{"compound": "Co", "space_group": "Fm-3m", "system": "interstitial N, ferromagnetic, most stable site, N next to 6 Co, N taken from NH3 with release of H2", "method": "r2SCAN on rescaled RPBE geometries", "remark": "the same calculation in RPBE missed its lab check on heats of solution; this functional tends to overestimate metals' moments", "solution energy (without zero-point energy) [eV]": 2.11, "solution energy (with zero-point energy from RPBE) [eV]": 1.69}
{"compound": "a-BN with sp² hybridization", "system": "one Ne atom, at one cell's lowest site, centred 3.01 Å from the nearest atom of the undisturbed glass, closest contact Ne to B 3.07 Å", "method": "PBE0-D3(BJ) on r2SCAN+rVV10 geometries", "remark": "not checked against measurements; the glass is a bond-switching model; bonds of the glass change; counted from a lower form of the glass", "solution energy (from the free gas, negative if bound) [eV]": -0.09}
{"compound": "tantalum(IV) carbide", "space_group": "Fm-3m", "system": "Ru_C, rich limits set by the pure elements or spontaneous vacancies, ignoring other compounds", "method": "r2SCAN", "remark": "not checked against measurements", "solution energy (Ta-rich, Ru from bulk Ru) [eV]": 4.93, "solution energy (C-rich, Ru from bulk Ru) [eV]": 5.56}
{"compound": "additional aluminum atom in the amorphous Ru₅₀Ta₅₀ matrix", "system": "relaxed from the largest voids, mean over sites", "method": "PBEsol on r2SCAN geometries", "remark": "not checked against measurements; a learned potential made the glass", "solution energy (against bulk Al) [eV]": -0.34, "solution energy at the easiest hop's saddle (against bulk Al) [eV]": 0.99}